Computed values

Compound, Case, Theory, Distance from Zr to its farthest first-shell neighbor [Å], Mean transverse strain ε_trans [%]
baddeleyite (zirconia), +2% uniaxial strain along [001], LDA, 2.245, -0.427